{"compound": "osmium", "space_group": "P6_3/mmc", "system": "suspended (0001)-oriented film, 1.08 nm in thickness,, 5-atomic-layer-thick film", "method": "r²SCAN", "density of states at the Fermi level [states/(eV atom)]": 1.08}
{"compound": "titanium aluminide", "space_group": "P4/mmm", "system": "suspended (110)-oriented film, 0.42 nm in thickness,, 3 atomic monolayers, Al termination top and bottom, 4-atom cell indexing", "method": "r²SCAN", "density of states at the Fermi level [states/(eV atom)]": 0.510}
{"compound": "NiAl", "space_group": "Pm-3m", "system": "free-standing 1.29 nm thick (100) film, 9 atomic layers, both faces Al-terminated, with 6.1 F atoms/nm² adsorbed in an ordered layer on the top face", "method": "r²SCAN", "DOS(EF) normalised by the number of atoms in the conductor [states/(eV atom)]": 0.445}
{"compound": "cobalt monosilicide", "space_group": "P2_13", "system": "suspended (100)-oriented film, 1.1 nm in thickness,, 20-atomic-layer slab, both surfaces Co/Si-terminated and cut 0.87 Å above the next Co/Si layer, ordered F adlayer on the top surface at 5.2 atoms/nm²", "method": "PBEsol on rescaled r2SCAN geometries", "remark": "functionals differ widely on its moments", "DOS(EF) normalised by the number of atoms in the conductor [states/(eV atom)]": 0.555}
{"compound": "MoP", "space_group": "P-6m2", "system": "free-standing 0.48 nm diameter [2-1-10] nanowire, 4 atoms per repeat, as Mo2P2", "method": "RPBE on rescaled r2SCAN geometries", "density of states at the Fermi level [states/(eV atom)]": 1.30}
{"compound": "cobalt aluminide", "space_group": "Pm-3m", "system": "suspended (100)-oriented film, 2.96 nm in thickness,, 21-atomic-layer slab with two Al-terminated surfaces", "method": "RPBE on rescaled PBEsol geometries", "density of states at the Fermi level [states/(eV atom)]": 0.376}
{"compound": "rhodium aluminide", "space_group": "Pm-3m", "system": "randomly located aluminum vacancy defects (V_Al), 24% of Al sites, equivalent to 11.8 per 100 total lattice sites", "method": "PBEsol", "density of states at the Fermi level [states/(eV atom)]": 0.43}
{"compound": "dimolybdenum nitride", "space_group": "I4_1/amd", "system": "free-standing [100] NW (diameter 0.8 nm), 18-atom Mo12N6 repeat unit", "method": "r²SCAN", "remark": "partly reconstructed from the ideal cut", "density of states at the Fermi level [states/(eV atom)]": 0.495}